Computed values

Y-doped wurtzite Al0.67Sc0.33N with Y on 16.7% of cation sites, (0001) film, 0% biaxial strain, one Al24Sc16Y8N48 SQS, single-domain / LDA (remark: not checked against measurements) / piezoelectric constant e33 3.38 C/m² / piezoelectric constant e31 -0.91 C/m² / piezoelectric constant e15 -0.24 C/m² / piezoelectric constant e31,f of a clamped film -3.97 C/m²